Simulation summary

## a shorted capacitor of tetragonal (P4mm) BaTiO3 (001) on SrO-ended SrRuO3(001) and under Ir(001), 17 cation planes thick, ending in TiO2, cubic perovskite SrRuO3 and fcc Ir strained to fit the film, abrupt single-domain model, polarized away from the top interface
r2SCAN+rVV10 results
remark: not checked against measurements; sensitive to spin; a band edge is near the Fermi level in r2SCAN+rVV10, so carriers may spill into the film
electric displacement field in the film's middle: 31.1 μC/cm²